Computed values

Task: estimate the r2SCAN meta-GGA result for FeZr₁₁Sn₄O₃₂ (space group P1, triclinic) (remark: the magnetic order is undecided).
Answer: magnetic moment 0.1 Bohr magnetons per atom

Task: estimate the r2SCAN meta-GGA result for Al₃₅MoN₃₆ (space group P3m1, trigonal) (remark: the magnetic order is undecided).
Answer: magnetic moment 0.0 Bohr magnetons per atom

Task: estimate the r2SCAN meta-GGA result for RuIn3 (space group P42/mnm).
Answer: magnetic moment 0.0 Bohr magnetons per atom

Q: What does r2SCAN meta-GGA give for AgCuHgSnS₄ (space group I-4, tetragonal)?
A: The magnetic moment is 0.0 Bohr magnetons per atom.

Task: estimate the r2SCAN meta-GGA result for NaYI4 (space group P2/c).
Answer: magnetic moment 0.0 Bohr magnetons per atom

Task: estimate the r²SCAN+rVV10 result for Sc₂NiGe (space group P2₁/m, monoclinic).
Answer: magnetic moment 0.0 Bohr magnetons per atom

Task: estimate the r2SCAN meta-GGA result for fcc Rh.
Answer: magnetic moment 0.0 Bohr magnetons per atom

Q: What does r²SCAN+rVV10 give for MgTi₄Co₅ (space group R-3m, rhombohedral)?
A: The magnetic moment is 0.3 Bohr magnetons per atom.

Q: What does r2SCAN meta-GGA give for Y₂ScN₃ (space group P-3m1, trigonal)?
A: The magnetic moment is 0.0 Bohr magnetons per atom.

Task: estimate the r2SCAN meta-GGA result for Ra₃V₄O₁₃ (space group C2/c, monoclinic).
Answer: magnetic moment 0.0 Bohr magnetons per atom

Q: What does r2SCAN meta-GGA give for NpGaGe₂ (space group P4/mmm, tetragonal)?
A: The magnetic moment is 0.0 Bohr magnetons per atom.

Task: estimate the rev-vdW-DF2 result for LaBiOS2 (space group P4/nmm).
Answer: magnetic moment 0.0 Bohr magnetons per atom

Q: What does r2SCAN meta-GGA give for Ca₄CrN₄ (space group Pnma, orthorhombic)?
A: The magnetic moment is 0.0 Bohr magnetons per atom.

Task: estimate the r²SCAN+rVV10 result for Cu₈Cd₃PdSn₄Te₈Se₈ (space group Imm2, orthorhombic).
Answer: magnetic moment 0.0 Bohr magnetons per atom

Q: What does r2SCAN meta-GGA give for LiGaGe (space group P6₃mc, hexagonal)?
A: The magnetic moment is 0.0 Bohr magnetons per atom.

Q: What does r2SCAN meta-GGA give for NaNb₂O₄(AsO₄) (space group P2₁/c, monoclinic)?
A: The magnetic moment is 0.0 Bohr magnetons per atom.

Q: What does r²SCAN+rVV10 give for La2Mg2Sb3 (space group R-3m)?
A: The magnetic moment is 0.0 Bohr magnetons per atom.

Task: estimate the r2SCAN meta-GGA result for ScHfAlSi₂ (space group Imm2, orthorhombic).
Answer: magnetic moment 0.0 Bohr magnetons per atom

Q: What does HSEsol give for Cu₇HgIn₈Te₁₆ (space group I-4, tetragonal)?
A: The magnetic moment is 0.0 Bohr magnetons per atom.

Task: estimate the r2SCAN meta-GGA result for Ti₄MnBi₂ (space group I4/mcm, tetragonal).
Answer: magnetic moment 0.1 Bohr magnetons per atom

Q: What does r2SCAN meta-GGA give for Cu₂GaAlSe₂S₂ (space group C2, monoclinic)?
A: The magnetic moment is 0.0 Bohr magnetons per atom.

Task: estimate the DFT (PBEsol) result for Sc₂MgO (space group R-3m, rhombohedral).
Answer: magnetic moment 0.0 Bohr magnetons per atom

Task: estimate the r2SCAN meta-GGA result for SrZrNi₂As₂ (space group P6₃/mmc, hexagonal).
Answer: magnetic moment 0.0 Bohr magnetons per atom

Task: estimate the r²SCAN0 result for Cs₃PrO₃ (space group C2/m, monoclinic) (remark: 4f moments left out).
Answer: magnetic moment 0.0 Bohr magnetons per atom